According to rVV10, VW$_3$Se$_7$Te [#156] has a minimum optical phonon frequency ω$_{min}$ at the Γ point (imaginary modes negative) of 13.84 1/cm. When unstrained AlN (hexagonal, P63mc) is measured, the static permittivity is 8.9 (at 1 MHz). At the PBEsol level, B1 aluminium nitride ((001) in-plane biaxial strain of -2.4%) shows a static dielectric constant ε$_0$ of 18.4.